the gas-phase silylation MoO2I2 + Si2Cl6 → MoO2(SiCl3)I + SiCl3I / ωB97X-D3(BJ) / new Si–I bond length in the second product 2.39 angstrom / second-product Mayer bond order for the newly created Si–I bond 1.24 / Hirshfeld charge of the silicon atom in the second product 0.29 e